At the HISS level, interstitially incorporated H close to where the SiO2 film meets the Si(001) substrate in model 2 (5.3 Å from interface 1 in a-SiO2, bonded to 1 O for q = +1 and to 1 Si for q = -1) (remark: one site in one model; shallow levels aren't counted; its depth differs with its charge) shows a stable charge with the Fermi level at the VBM of Si of 1 e and a stable charge with the Fermi level at the CBM of Si of -1 e.